| formula | space group | theory | remark | result |
|---|---|---|---|---|
| ZrPdAl2 | Cmcm | PET-OMat-S (machine-learned potential) | - | lowest optical phonon at the zone centre (negative if imaginary) 103.8 cm⁻¹ |
| GaAlBN3 | Imm2 | r2SCAN meta-GGA | without LO-TO splitting | highest zone-center phonon frequency 977 cm-1 |